Calculated properties

Calculations on Mn₄Ti₇O₁₆ (space group P-1) with r2SCAN+U+rVV10 yield a calculated density of 4.27 g/cc and an energy above the lowest-energy combination of other phases of 28 meV per atom.